DFT results

| Crystal | Symmetry | Case | Method | E_surf [J m-2] |
|---|---|---|---|---|
| Tb2Ni2Zn | Immm | (011) slab, top layer half a plane of Zn, then Ni | r²SCAN | 1.34 |
| La3TlC | Pm-3m | (110) slab, top layer half a plane of La, then LaTlC | r²SCAN | 0.79 |
| Hf4NbC4 | I4/m | (101) surface, ending in Hf over C, Hf and C | r²SCAN | 2.60 |
| L21 ScPd2Ga | - | (110) slab, top layer ScPd2Ga, then ScPd2Ga | r²SCAN | 1.28 |